Simulation summary

## aminated monoclinic HfO2(001), with 3.8 bridging NH2 and 3.8 bridging OH per nm², surface Hf atom (bonded to 5 O, and to 2 O of the adsorbate; 1.3 Å below the adsorbate-free surface's top heavy atom) beside reacted CO2 (turned into CH2NO2 (with NH2 from the slab, on Hf)), coverage 0.95 per nm²
r2SCAN ΔSCF on r2SCAN+rVV10 geometries results
remark: its lab check passed, but had no case like this; the surface is metastable, as it has a lower form; other products may be lower; less sure for a transition metal in a compound
core-level Hf 4f7/2 binding-energy shift (relative to the substrate's own line): -0.01 eV
initial-state part of the Hf 4f7/2 shift (relative to the substrate's own line): -0.18 eV
final-state (screening) part of the Hf 4f7/2 shift (relative to the substrate's own line): 0.17 eV